DFT results

At the transition-state theory on optB88-vdW//r2SCAN+rVV10 level, the reaction [C4H10O3P]* + Ru(PhEt)(Et-chd) → [C4H10O3P]Ru(PhEt)* + Et-chd (Ru(PhEt)(Et-chd) = (1-ethyl-1,4-cyclohexadiene)(ethylbenzene)ruthenium) at a full inhibitor layer of butylphosphonic acid (bound by BuPO3H2 + OH* → PC4H10O3* + H2O; 3.4 per nm²), less one molecule per cell, on amorphous SiO₂ with 4.1 OH/nm² (surface cell area 1.45 nm², p = 10 Pa) (remark: not checked against measurements; a spectator ligand has slipped on or left its metal; from a constrained structure, not a true saddle; one patch of a glass that a learned potential made; the constraint may raise the top; the products lie above the transition state; the separated products may be too high; the slab has a lower form; with estimated vibrations) shows a log10 of the net turnover frequency in s⁻¹ at 150 °C, neglecting competing reactions of -21.2, a log10 of the net turnover frequency in s⁻¹ at 250 °C, neglecting competing reactions of -15.5 and a log10 of the net turnover frequency in s⁻¹ at 350 °C, neglecting competing reactions of -12.4.
According to transition-state theory on optB88-vdW//r2SCAN+rVV10, the reaction EtOH → OEt* + H* (by O-H scission; EtOH = ethanol) on bare Co(0001) (0.84 nm² cell, gas at 10 Pa) (remark: r2SCAN+rVV10 missed its lab check on sticking probabilities; assumes that the H is carried off; with estimated vibrations) has a log10 of the net turnover frequency in s⁻¹ at 150 °C, neglecting competing reactions of 0.6, a log10 of the net turnover frequency in s⁻¹ at 250 °C, neglecting competing reactions of 0.7, a log10 of the net turnover frequency in s⁻¹ at 350 °C, neglecting competing reactions of 0.7 and a log10 of the net turnover frequency in s⁻¹ at 450 °C, neglecting competing reactions of 0.8.
At the ωB97M-V//ωB97X-D3(BJ) level, the Br⁻ + CF₃ dissociation channel of isolated CF₃Br⁻ (remark: not checked against measurements) shows a ΔE of dissociation at 0 K of 0.54 eV.
According to transition-state theory with Eckart tunneling on PBE0-D3(BJ)//ωB97X-D3(BJ), the gas-phase reaction CuCl + SiH₃ → Cu + SiH₃Cl (remark: not checked against measurements; in ωB97M-V at 300 °C it's limited by collisions, so only an upper bound; overstated, as the saddle lies below the reactants) has a common logarithm of the high-pressure limiting rate coefficient in cm³ molecule⁻¹ s⁻¹ at 100 °C of -9.3, a common logarithm of the high-pressure limiting rate coefficient in cm³ molecule⁻¹ s⁻¹ at 200 °C of -9.3, a common logarithm of the high-pressure limiting rate coefficient in cm³ molecule⁻¹ s⁻¹ at 300 °C of -9.3 and a common logarithm of the high-pressure limiting rate coefficient in cm³ molecule⁻¹ s⁻¹ at 400 °C of -9.2.
At the r2SCAN + spin-orbit coupling + Boltzmann transport with a constant mean free path level, Ga₂Hf (space group No. 141) (r2SCAN-relaxed structure) (remark: not checked against measurements) shows a transverse ordinary magnetoresistance Δρ/ρ_0 (three-axis mean, B × mean free path = 100 T·nm) of 2.5 %, a transverse ordinary magnetoresistance Δρ/ρ_0 (three-axis mean, B × mean free path = 1000 T·nm) of 55 %, an orbital LMR at B × MFP = 100 T nm (mean of three axes) of 1.1 % and an orbital LMR at B × MFP = 1000 T nm (mean of three axes) of 23 %.
According to r2SCAN+rVV10, the reaction [C2F3O2]* + MoCl5 → Cl* + [C2F3O2]MoCl4 at a full inhibitor layer of CF3COOH (bound by CF3COOH + NH2* → C2O2F3* + NH3; 3.4 per nm²) on amorphous Si₃N₄ surface with 4.3 NH₂ nm⁻² and 4.3 NH nm⁻² (1.16 nm² supercell) (remark: one patch of a glass that a learned potential made; the slab has a lower form) has a reacting Mo–O bond distance at the saddle point of 2.28 Å, a reacting Cl–Si bond distance at the saddle point of 2.45 Å, a reacting Mo–Cl bond distance at the saddle point of 2.37 Å and a reacting O–Si bond distance at the saddle point of 2.18 Å.
According to scalar-relativistic PBE0, the isolated neutral B–Cr diatomic system (lowest state found, E(AB) − E(A) − E(B)) (remark: not checked against measurements) has a V(r = 0.8 Å) of 52.57 eV, a V(r = 0.9 Å) of 29.95 eV, a V(r = 1 Å) of 17.27 eV, a V(r = 1.1 Å) of 10.07 eV, a V(r = 1.2 Å) of 5.791 eV and a V(r = 1.3 Å) of 3.115 eV.
According to ωB97X-D3(BJ), gaseous PtCl(CO)⁺ (singlet, cation of: carbonylchloroplatinum) has a Pt–Cl separation of 2.166 Å, a Pt–C separation of 1.845 Å and a C-Pt-Cl bond angle of 93 deg.
At the r2SCAN+rVV10 on r2SCAN geometries level, an excess Ga atom in non-crystalline AlN (defect charge 0, energetically preferred site of each cell, arithmetic mean over cells) (remark: not checked against measurements; a learned potential made the glass; charge or spin leaves the guest in some cells) shows a formation energy with μ_Ga = E(bulk Ga) of 1.85 eV and a dissolution energy with respect to a free Ga atom of -1.18 eV.
At the ωB97M-V/SMD//B3LYP-D4 level, the second transition state in the aqueous cleavage of the Si-O bond of Si(OH)2-O in the ring Si(OH)2O(Si(OH)2O)2 (a cluster model of strained SiO2) by HF with H3O⁺ (3 further explicit waters, etchant at 1 mol/L, its parts already together, associative path; at this point: H transfer) shows a Wiberg bond order between the central Si and the leaving O of 0.41, an IAO charge on the central Si atom of 1.94 e and an IAO atomic charge on the departing O atom of -0.93 e.
According to transition-state theory on RPBE//r2SCAN+rVV10, the reaction H* + H* → H2(g) (recombinative desorption) at facing atoms of two dimer rows (Si-H and Ge-H) on hydrogen-passivated silicon (001) surface with 2×1 periodicity (2.36 nm² surface cell) (remark: r2SCAN+rVV10 missed its lab check on barriers; the path was followed in a higher electronic state) has a log10 of the rate constant in s⁻¹ at 400 °C of -1.8, a log10 of the rate constant in s⁻¹ at 600 °C of 1.7, a log10 of the rate constant in s⁻¹ at 800 °C of 3.8 and a log10 of the rate constant in s⁻¹ at 1000 °C of 5.4.
According to RPBE ΔSCF on r2SCAN+rVV10 geometries, a Mo atom (in Cl3MoO; bonded to O and 3 Cl, and to 2 Ru of the surface) of the adsorbed product of the step MoOCl4 → MoOCl3* + Cl* on Ru(0001) (clean surface) (0.99 nm⁻² coverage) (remark: not checked against measurements; the product may have lower forms; less sure for a transition metal in a compound) has a Mo 3d5/2 core-level shift relative to Mo bonded to O and 4 Cl in gas-phase MoOCl₄, with the work function of the adsorbate-free surface added of -6.02 eV.